Calculated properties

PbSnGe2Si16 (No. 6); DFT-PBE; mean bond length at the Sn site for 4-fold coordination: 2.546 Å; mean bond length at the Pb site for 4-fold coordination: 2.598 Å
SnCd2Li4GeS8 (No. 6); DFT-PBEsol; mean bond length at the Sn site for 4-fold coordination: 2.400 Å; mean bond length at the Ge site for 4-fold coordination: 2.230 Å
SnSi3 (tin silicide) (No. 42); DFT (r2SCAN); mean bond length at the Sn site for 4-fold coordination: 2.591 Å
Mg4SnGeSi2N8 (P1); DFT-PBEsol; mean bond length at the Sn site for 4-fold coordination: 2.047 Å
SnSiGe2 (No. 8); DFT-PBEsol; mean bond length at the Sn site for 4-fold coordination: 2.608 Å
SnGeSi14 (Amm2); DFT-PBE; mean bond length at the Sn site for 4-fold coordination: 2.560 Å
SnSiO4 (P21); DFT-PBE; mean bond length at the Sn site for 4-fold coordination: 1.974 Å
PbSnGeSi3N8 (No. 6); DFT-PBE; mean bond length at the Sn site for 4-fold coordination: 2.043 Å; mean bond length at the Pb site for 4-fold coordination: 2.121 Å
GeSnO4 (No. 5); DFT-PBEsol; mean bond length at the Sn site for 4-fold coordination: 1.953 Å
Ge2SnN4 (No. 9); DFT-PBE; mean bond length at the Sn site for 4-fold coordination: 2.032 Å
Sn2ZrGeSi2N8 (No. 6); DFT-PBE; mean bond length at the Sn site for 4-fold coordination: 2.045 Å; mean bond length at the Zr site for 4-fold coordination: 2.070 Å
SnGeSi4O12 (C2); DFT-PBE; mean bond length at the Sn site for 4-fold coordination: 1.941 Å